Calculated properties

compound, symmetry, system, functional, ionization potential [eV]
(100) GaAl2As3 surface, Imm2, thickness t = 8.0 Å, GGA-PBE, 5.2